Calculated properties

Cl loss from SiCl4* to give SiCl3* and Cl* on the Si-terminated (112) facet of tetragonal-phase WSi2 already carrying 2.4 O adatoms per nm² (slab cell with a surface area of 1.24 nm²) was studied in r2SCAN+rVV10//rev-vdW-DF2 (remark: the same calculation in rev-vdW-DF2 missed its lab check on clean surfaces' barriers; the layer has a lower arrangement that the search missed; counts from the reactant's rearranged layer; the top may be too high, as its layer is in a higher form than the reactant's), where its apparent activation barrier, referenced to the gas-phase reactant equals 0.56 eV.
Within optB88-vdW//rev-vdW-DF2, the reaction Ir(cod)(Cp)* → Ir(cyclo[CCH2CH2CHCHCH2CH2CH])(Cp)* + H* on Ir(211) precovered with 7.7 NH per nm² (1.82 nm² cell, cod: 1,5-cyclooctadiene) (remark: the same calculation in rev-vdW-DF2 missed its lab check on clean surfaces' barriers; any barrier to entering the layer is left out) is found to have an apparent activation barrier, referenced to the gas-phase reactant of -0.12 eV.
Within r2SCAN+rVV10//rev-vdW-DF2, the reaction AlCl* → Al* + Cl* on Al/Rh-terminated RhAl(110) precovered with 5.9 Cl per nm² (slab cell with a surface area of 1.01 nm²) (remark: the same calculation in rev-vdW-DF2 missed its lab check on clean surfaces' barriers; any barrier to entering the layer is left out; only an estimate, as no saddle converged) is found to have an apparent activation barrier, referenced to the gas-phase reactant of -1.22 eV.
the dissociation of RuCl4* into RuCl3* and Cl* on the Al-terminated RuAl(100) surface precovered with 14.9 Al atoms/nm² (slab cell with a surface area of 1.07 nm²) was studied in RPBE//rev-vdW-DF2 (remark: the saddle has no imaginary mode on a rigid slab; the layer is metastable; the saddle is mainly another motion than the bond's breaking), where its apparent activation barrier, referenced to the gas-phase reactant equals -4.28 eV and its transition-state destabilization relative to the clean surface, both energies referenced to the gas (positive = less stable) equals 0.75 eV.
Within r2SCAN+rVV10//rev-vdW-DF2, the reaction BH3* → BH2* + H* on Rh(111) precovered with 1.9 acac per nm² (1.57 nm² cell, acac: acetylacetonate) (remark: the same calculation in rev-vdW-DF2 missed its lab check on clean surfaces' barriers; any barrier to entering the layer is left out; the slab's lower magnetic state isn't used) is found to have an apparent activation barrier, referenced to the gas-phase reactant of -2.79 eV.
Within rev-vdW-DF2, the reaction SiH2I2* → SiHI2* + H* on Si-terminated TaSi2(10-12) precovered with 15.7 F per nm² (1.53 nm² cell) (remark: this method missed its lab check on clean surfaces' barriers; the layer has a lower arrangement that the search missed; the surface itself rearranges; the layer rearranges into a lower form than its reference; the search may have missed a lower arrangement of the layer; may include a further rebuilding of the surface) is found to have an apparent activation barrier, referenced to the gas-phase reactant of 0.67 eV.
Within r2SCAN+rVV10//rev-vdW-DF2, the reaction CoCp(CO)2* → Co(cyclo[CCHCHCHCH])(CO)2* + H* on Co/Si-terminated CoSi(100) precovered with 2.6 N(CH3)2 per nm² (slab cell with a surface area of 1.56 nm²) (remark: the same calculation in rev-vdW-DF2 missed its lab check on clean surfaces' barriers; the slab's lower magnetic state isn't used) is found to have an apparent activation barrier, referenced to the gas-phase reactant of -2.04 eV and a transition-state destabilization relative to the clean surface, both energies referenced to the gas (positive = less stable) of 0.39 eV.
the reaction Ni(dmap)2* → Ni(dmap)* + dmap* on Al/Ni-terminated NiAl(110) precovered with 1.8 CH3CH(CH2)CH3 per nm² (1.64 nm² cell, dmap: 1-dimethylamino-2-propoxide) was studied in optB88-vdW//rev-vdW-DF2 (remark: the same calculation in rev-vdW-DF2 missed its lab check on clean surfaces' barriers; the path may rise further; any barrier to entering the layer is left out; only an estimate, as no saddle converged; DFT didn't follow the whole path), where its apparent activation barrier, referenced to the gas-phase reactant equals -2.35 eV.